DFT (r2SCAN) gives monoclinic InMnNa2Se4 (P2/m, No. 10) a volume of 22.8 Å³ per atom.